{"formula": "PbZnSeTe", "sg": "Fmmm, No. 69", "case": "at a pressure of 2 GPa", "xc": "revPBE", "calculated band gap [eV]": 0.0}
{"formula": "neighborite (NaMgF3)", "xc": "HSE03", "calculated band gap [eV]": 9.0}